According to LAK on r2SCAN geometries, a Ga atom (bonded to 4 O; 2.88 Å from the defect) at interstitial H (charge +1; as a hydroxyl; nearest metals In at 2.6 Å, In at 2.7 Å, Ga at 2.8 Å, In at 2.8 Å and Ga at 2.9 Å) in a-In-Ga-O (cation ratio In:Ga = 1:1) (remark: such values missed their lab check; a learned potential made the glass; the sign means little, as η is near 1) has a ⁷¹Ga quadrupolar coupling constant C_Q of 17.4 MHz. According to r2SCAN, a Ga atom (bonded to 5 O at 1.87 to 2.12 Å) in a-Ga2O3 (defect-free, quenched sample 2) (remark: such values missed their lab check; a learned potential made the glass) has a ⁷¹Ga quadrupolar coupling constant C_Q of -18.2 MHz and a quadrupolar asymmetry parameter ηQ of 0.53. At the LAK on r2SCAN geometries level, a Ga atom (bonded to 4 O at 1.79 to 1.92 Å) in amorphous Ga-Zn oxide (Ga:Zn = 5:1) (defect-free, quenched sample 2) (remark: such values missed their lab check; a learned potential made the glass) shows a ⁷¹Ga quadrupolar coupling constant C_Q of 23.6 MHz. According to LAK on r2SCAN geometries, a Ga atom (bonded to 5 O; 3.67 Å from the defect) at interstitial H (charge -1; as a hydroxyl; nearest metals Ga at 2.4 Å, Ga at 2.5 Å, Ga at 2.9 Å, In at 3.1 Å and Ga at 3.3 Å) in amorphous 1:4:1 indium-gallium-zinc oxide (remark: such values missed their lab check; a learned potential made the glass; metals trap two of the electrons, and in HSE06 such forms are almost never as stable as charge +1) has a ⁷¹Ga quadrupolar coupling constant C_Q of 14.6 MHz.